First-principles data

Calculations on Pt_3/ML-WS2 (ML = monolayer) (most favorable adsorption geometry found, cluster unreacted with the surface) with GGA-PBEsol (remark: the same calculation in r2SCAN+rVV10 missed its lab check; the program warned about an electronic state) yield an Eb = (E_slab + n E_atom − E_cluster/slab)/n of 3.88 eV.
Calculations on gaseous LaCl3(NCMe) (name: (acetonitrile)trichlorolanthanum) with PBE0-D3(BJ)//ωB97X-D3(BJ) (remark: not checked against measurements) yield a vertical ionisation energy (VIE) of 9.88 eV, an adiabatic ionisation potential (AIP) of 9.17 eV, an E(neutral) − E(anion) with both at the neutral equilibrium geometry of 0.43 eV, an EA_ad of 1.39 eV and a vertical detachment energy (VDE) of the anion of 2.93 eV.
Calculations on a Ga atom (neighbours O at 1.83, 1.83, 1.88 and 1.98 Å; nearest metal Ga at 2.81 Å; 2.06 Å from the defect) at an O vacancy (charge +1; the missing O was bonded to 1 In and 2 Ga; nearest metals Ga at 2.1 Å, In at 2.1 Å, Ga at 2.6 Å, Ga at 2.9 Å and Ga at 3.4 Å) in a-InGaO (In:Ga = 1:5) with LAK on r2SCAN geometries (remark: not checked against measurements; a learned potential made the glass; it may ionize in a larger cell; the isotropic part lacks core polarization; this form is never the stable one in HSE06) yield a ⁶⁹Ga isotropic hyperfine coupling constant of 386 MHz, a gallium-69 principal hyperfine value of least magnitude of 373 MHz, a principal value of A(⁶⁹Ga) with the second-largest magnitude of 375 MHz and a ⁶⁹Ga HFC tensor principal value of greatest magnitude of 411 MHz.
With PBEsol on rescaled r2SCAN geometries, we obtain for H trapped at a vacancy of Ti in TiAl (space group P4/mmm) (H next to 3 Ti and 2 Al) (remark: not checked against measurements; run without spin, though r2SCAN would give the crystal moments) an interstitial H–vacancy binding energy without zero-point correction (positive = attractive) of 0.20 eV and a H–vacancy binding energy (relative to interstitial H, positive for attraction, with r2SCAN ZPE correction) of 0.20 eV.
With LAK ΔSCF on r2SCAN geometries, we obtain for an In atom (with a share of the trapped electrons; neighbours O at 2.14, 2.21, 2.30 and 2.42 Å; nearest metal Zn at 2.61 Å; 4.13 Å from the defect) at an O vacancy holding one H (charge -1; as H on metal; the missing O was bonded to 1 Ga and 2 Zn; nearest metals Ga at 1.6 Å, Zn at 2.4 Å, Zn at 2.8 Å, Zn at 3.3 Å and Ga at 3.3 Å) in low-density a-InGaZnO4 (ρ = 5.53 g/cm³) (remark: not checked against measurements; a learned potential made the glass; metals trap two of the electrons, and in HSE06 such forms are almost never as stable as charge +1; without the cell's charged background, about 0.2 eV higher per unit of positive charge) an In 3d core-level shift (CLS) from the mean In binding energy in the pristine film of 0.05 eV.
Calculations on the elementary step CH2C(ads) → CH2(ads) + C(ads) on tetragonal MoSi2(112) with Si termination with optB88-vdW//rev-vdW-DF2 (remark: not checked against measurements; the surface itself rearranges) yield a ΔE_rxn (species adsorbed separately) of 0.78 eV.
With ωB97M-V//ωB97X-D3(BJ), we obtain for the reaction Ru(NH2)(g) → Ru(g) + NH2(g) (remark: not checked against measurements; an atom's spin-orbit lowering may be too small) a bond dissociation energy (BDE) at 0 K of 2.82 eV.
Calculations on Cl at an asymmetric GB (misorientation angle 70°, planes (10 -6 -4 1)/(8 -6 -2 -9)) in Ru (hcp) (energetically lowest configuration sampled, 3.97 solute atoms per square nanometre) with r2SCAN meta-GGA (remark: the solute changed the boundary's structure) yield a shortest chlorine-ruthenium distance of 2.28 Å, an average net Bader charge per Cl solute atom of -0.50 e and an average Voronoi volume of the Cl solute atoms of 18.4 Å³.
With LAK on r2SCAN geometries, we obtain for an O atom (neighbours Ga at 1.81 Å (which has 4 O), In at 2.05 Å (6 O), In at 2.09 Å (3 O); 3.72 Å from the defect) at an O vacancy holding one H (charge 0; as H on metal; the missing O was bonded to 2 In and 1 Ga; nearest metals Ga at 1.8 Å, In at 2.2 Å, In at 2.3 Å, Ga at 3.0 Å and Ga at 3.4 Å) in a-InGaO (In:Ga = 1:2) (remark: a learned potential made the glass; this form is never the stable one in HSE06) a local s spin magnetization inside the PAW sphere of 0.008 electrons and an atomic p spin population (PAW sphere) of 0.073 electrons.
With HSE06 on r2SCAN geometries (VASP), we obtain for the As vacancy at the extrinsic stacking fault on (111) in GaAs (space group F-43m) (charge +1) (remark: not checked against measurements; uncertain by about 0.005 eV from the potential step across the fault) a dopant segregation energy at the site closest to the fault plane, taken from the side of the polar fault with the lower dopant energy, negative values meaning segregation is favored of -0.035 eV and a minimum segregation energy over sites near the planar fault, for the side of the polar fault on which the defect has the lower energy, negative if bound to the fault of -0.041 eV.
Calculations on the gas-phase reaction Ti(OiPr)4 → TiH(OiPr)3 + Me2CO with ωB97M(2)//PBE0-D3(BJ) (remark: not checked against measurements) yield a ΔrH(298 K) of 201.1 kJ/mol.
Calculations on the reaction O-H* + Mo(MeCp)(CO)2(NO) → O-Mo(CO)2(NO)* + MeCpH (Mo(MeCp)(CO)2(NO) = dicarbonyl(methylcyclopentadienyl)(nitrosyl)molybdenum) on TiN(111) covered by a complete O layer continuing the N sublattice, with H on one third of the O atoms (slab cell with a surface area of 0.93 nm²) with r2SCAN+rVV10 (remark: not checked against measurements; the gaseous product is hardly bound there) yield a ΔE_rxn (separated reactants → adsorbed products) of -0.13 eV.